Computed values

* cubic Al₁₂NbTi₃ in Im3̄m: N12-SX (remark: doubtful: it includes the strain energy of another functional's geometry) enthalpy of mixing ΔH_mix from the Pm3̄m end members TiAl₃ and NbAl₃ 1.806 meV atom⁻¹